Calculated properties

r²SCAN gives tetragonal YScCu (space group I4mm) a density of 4.853 g/cc, a mean nearest-neighbour distance of 2.842 Å, a cell parameter a of 3.355 Å, a lattice parameter c of 12.00 Å and a ⟨d⟩ from the Cu site to its 12 NNs of 3.043 Å.
HSE06 gives monoclinic wolframite-type CuWO4 (under biaxial strain of +1% in the (010) plane) (remark: not the ground state) a density of 7.748 g/cc. Experiment gives unstrained CuWO4 (P-1) a density of 7.5 g/cm³ (298 K).
r2SCAN+rVV10 predicts that Hf4SSe5Te2 (space group Pm) has a density of 7.341 g/cc, a mean nearest-neighbour distance of 2.685 Å, a cell parameter a of 6.398 Å, a b of 3.696 Å, a lattice parameter c of 13.35 Å and a lattice parameter β (conventional cell) of 90.02 degrees.
PBEsol gives orthorhombic ScZn2GaAl (space group Imm2) a density of 5.445 g/cc, a mean nearest-neighbour distance of 2.511 Å, a cell parameter a of 3.878 Å, a b of 3.916 Å, a lattice parameter c of 10.94 Å and a ⟨d⟩ from the Sc site to its 16 NNs of 3.174 Å.
r²SCAN predicts that tetragonal TaNbAl (space group I4mm) has a density of 9.589 g/cc, a mean nearest-neighbour distance of 2.834 Å, a cell parameter a of 3.429 Å, a lattice parameter c of 8.861 Å and a ⟨d⟩ from the Al site to its 10 NNs of 2.864 Å.
r²SCAN gives triclinic BaB2ZrS3O3 (space group P1) a density of 3.669 g/cc, a mean nearest-neighbour distance of 1.724 Å, a cell parameter a of 5.553 Å, a b of 5.627 Å, a lattice parameter c of 7.183 Å and a ⟨d⟩ from the Ba site to its 6 NNs of 3.044 Å.
r²SCAN predicts that tetragonal AgPdCuSn (space group I-4m2) has a density of 10.17 g/cc, a mean nearest-neighbour distance of 2.833 Å, a cell parameter a of 4.034 Å, a lattice parameter c of 7.959 Å and a ⟨d⟩ from the Ag site to its 12 NNs of 2.840 Å.
r²SCAN predicts that orthorhombic Nb3Au (space group Cmmm) has a density of 11.15 g/cc, a mean nearest-neighbour distance of 2.797 Å, a cell parameter a of 3.462 Å, a b of 4.394 Å, a lattice parameter c of 9.315 Å and a ⟨d⟩ from the Au site to its 14 NNs of 3.030 Å.
r²SCAN gives hexagonal LaRuGe (space group P63/mmc) a density of 7.732 g/cc, a mean nearest-neighbour distance of 2.713 Å, a cell parameter a of 4.220 Å, a lattice parameter c of 8.705 Å and a ⟨d⟩ from the Ru site to its 3 NNs of 2.437 Å.
r²SCAN predicts that hexagonal Mg3Y3AgSi2 (space group P-62m) has a density of 4.247 g/cc, a mean nearest-neighbour distance of 2.879 Å, a cell parameter a of 7.247 Å, a lattice parameter c of 4.329 Å and a ⟨d⟩ from the Ag site to its 9 NNs of 2.894 Å.
r²SCAN predicts that orthorhombic NaTlSSe (space group I212121) has a density of 4.711 g/cc, a mean nearest-neighbour distance of 2.635 Å, a cell parameter a of 6.557 Å, a b of 6.692 Å and a ⟨d⟩ from the Na site to its 4 NNs of 2.826 Å.
r²SCAN predicts that tetragonal InYSn2 (space group P4/mmm) has a density of 7.190 g/cc, a mean nearest-neighbour distance of 3.294 Å, a cell parameter a of 4.695 Å, a lattice parameter c of 4.622 Å and a ⟨d⟩ from the In site to its 12 NNs of 3.303 Å.